First-principles data

formula  symmetry  case  method  remark  result
rhombohedral Sc-Ir-Pd-Zn compound Sc4Ir2PdZn  R-3m  -  BEEF-vdW  -  mean density of states in a window of roughly ±0.4 eV centred on E_F 0.599 states/eV per atom
CaCu4In  F-43m  Ti substituting for Ca, 1 in 4  TM  -  mean density of states in a window of roughly ±0.4 eV centred on E_F 0.401 states/eV per atom
cubic Ir-Pd-Cu-Ga compound IrPdCuGa  F-43m  neutral gallium monovacancy (V_Ga), calculated in a cell of 32 atoms  r2SCAN+D3(BJ)  -  mean density of states in a window of roughly ±0.4 eV centred on E_F 0.591 states/eV per atom
orthorhombic iridium tungsten oxide IrWO5  Amm2  nitrogen on the oxygen site (N_O) (next to 2 Ir and 1 W), substituted fraction x = 1/20  HSE  -  mean density of states in a window of roughly ±0.4 eV centred on E_F 0.184 states/eV per atom
orthorhombic Hf-Pd-Al compound HfPd8Al2  Immm  neutral palladium monovacancy (V_Pd) (next to 2 Al, 2 Hf and 8 Pd), calculated in a cell of 33 atoms  r²SCAN  -  mean density of states in a window of roughly ±0.4 eV centred on E_F 0.310 states/eV per atom
rhombohedral Mg-Sc-Pd-Cu compound MgSc4PdCu2  R-3m  gold on the palladium site (Au_Pd), substituted fraction x = 1/4  r2SCAN-L  -  mean density of states in a window of roughly ±0.4 eV centred on E_F 0.839 states/eV per atom
hexagonal scandium selenide ScSe  P6_3/mmc  iodine on the selenium site (I_Se) (site 1 of 2), substituted fraction x = 1/16  HSE12s  -  mean density of states in a window of roughly ±0.4 eV centred on E_F 0.416 states/eV per atom
hexagonal erbium aluminum carbide ErAl3C3  P6_3/mmc  neutral aluminum monovacancy (V_Al) (3-fold site), calculated in a cell of 42 atoms  r²SCAN  -  mean density of states in a window of roughly ±0.4 eV centred on E_F 0.140 states/eV per atom; near-E_F spin polarization 17.89 %; net spin magnetic moment per cell 15.58 μB; maximum local spin moment 2.957 μB
Ir3Ge  I4/mcm  -  rMS-RPBEl  -  mean density of states in a window of roughly ±0.4 eV centred on E_F 0.613 states/eV per atom
orthorhombic palladium boride Pd3B  Pnma  -  LAK  -  mean density of states in a window of roughly ±0.4 eV centred on E_F 0.353 states/eV per atom
Ti4W4C5  R3m  V substituting for Ti (3-fold site), 1 in 8  GGA-PBEsol  -  mean density of states in a window of roughly ±0.4 eV centred on E_F 0.471 states/eV per atom
cubic Sc-Pd-Ag compound Sc2PdAg  Fm-3m  -  HSE  -  mean density of states in a window of roughly ±0.4 eV centred on E_F 0.571 states/eV per atom
cubic Ba-Ca-Pd compound BaCa3Pd  Pm-3m  neutral calcium monovacancy (V_Ca), calculated in a cell of 35 atoms  r²SCAN  -  mean density of states in a window of roughly ±0.4 eV centred on E_F 0.850 states/eV per atom
monoclinic titanium gallium germanide Ti4GaGe7  C2  aluminum on the germanium site (Al_Ge) (site 1 of 5), substituted fraction x = 1/28  SOGGA  -  mean density of states in a window of roughly ±0.4 eV centred on E_F 0.309 states/eV per atom
orthorhombic RuB2  -  aluminum on the ruthenium site (Al_Ru), substituted fraction x = 1/8  DFT-LDA  -  mean density of states in a window of roughly ±0.4 eV centred on E_F 0.277 states/eV per atom
hexagonal Ta-Co compound TaCo3  P6_3/mmc  -  HISS  doubtful: the cells may be in different spin or electronic states, so their differences needn't come from the stated change  mean density of states in a window of roughly ±0.4 eV centred on E_F 0.430 states/eV per atom
tetragonal SrRh2SiAs  I4mm  neutral hydrogen at an interstitial site (H_i), calculated in a cell of 25 atoms  r²SCAN  -  mean density of states in a window of roughly ±0.4 eV centred on E_F 0.505 states/eV per atom
trigonal platinum telluride PtTe2  P-3m1  scandium on the platinum site (Sc_Pt), substituted fraction x = 1/9  DFT-LDA  -  mean density of states in a window of roughly ±0.4 eV centred on E_F 0.390 states/eV per atom
Sc2TeS  P63/mmc  neutral O interstitial, 32-atom cell  HSE  -  mean density of states in a window of roughly ±0.4 eV centred on E_F 0.322 states/eV per atom
WMoRu4Ir2  Amm2  neutral Ru vacancy (site 2 of 3), 32-atom cell  r2SCAN+rVV10+SOC  -  mean density of states in a window of roughly ±0.4 eV centred on E_F 0.694 states/eV per atom
Ti3Ta2NbRu6  P-3m1  Zr substituting for Ta, 1 in 8  SOGGA11  -  mean density of states in a window of roughly ±0.4 eV centred on E_F 1.055 states/eV per atom
zirconium vanadium telluride Zr2VTe6  -  neutral tellurium monovacancy (v_Te) (next to 1 V and 2 Zr) in a sheet, calculated in a cell of 27 atoms  r²SCAN  -  mean density of states in a window of roughly ±0.4 eV centred on E_F 0.360 states/eV per atom; near-E_F spin polarization 57.54 %; maximum local spin moment 2.006 μB
Ti3Al7  P-1  -  HSE  -  mean density of states in a window of roughly ±0.4 eV centred on E_F 0.349 states/eV per atom
monoclinic chromium titanium niobium nitride CrTi2NbN4  P2/m  -  HLE17  doubtful  mean density of states in a window of roughly ±0.4 eV centred on E_F 0.610 states/eV per atom; near-E_F spin polarization 23.43 %; maximum local spin moment 3.030 μB